First-principles data

compound & method & conduction band offset of Si₀.₃₇₅Ge₀.₆₂₅ with respect to Si₀.₆₅₆₂₅Ge₀.₃₄₃₇₅ [eV] & valence band offset of Si₀.₆₅₆₂₅Ge₀.₃₄₃₇₅ with respect to Si₀.₃₇₅Ge₀.₆₂₅ [eV] & calculated band gap Eg of Si₀.₆₅₆₂₅Ge₀.₃₄₃₇₅ [eV] & calculated band gap Eg of Si₀.₃₇₅Ge₀.₆₂₅ [eV] \\
\hline
Si₁₋ₓGeₓ (x = 0.34375)/Si₁₋ₓGeₓ (x = 0.625) interface, (001) orientation, at the in-plane lattice constant of Si & HSE06+SOC & 0.112 & -0.295 & 0.875 & 0.693 \\